Calculated properties

Task: estimate the r2SCAN result for O vacancy with added S near the amorphous SiO2/amorphous InGaZnO4 interface (1.6 Å into the amorphous SiO2 from interface 1) (remark: one site in one model; shallow levels aren't counted).
Answer: thermodynamically stable charge state for all Fermi levels in the gap of amorphous InGaZnO4 0.00 e